Simulation summary

Compound  Space group  System  Theory  Lattice constant a [Å]  Lattice constant c [Å]  Change in volume per atom [%]
RuLiO3  R-3c  Mg substituting for Li (Mg_{Li}), 1 of 8 replaced  DFT-r2SCAN  5.089  12.98  1.027